Compound  Space group  Theory  Result
Zn<sub>2</sub>HgCdMg<sub>4</sub>S<sub>8</sub>  Cm, no. 8  DFT-PBEsol  computed bandgap 1.56 eV
Fe6Co4NiPt  C2/m  DFT-PBE  volume 12.1 Å³/atom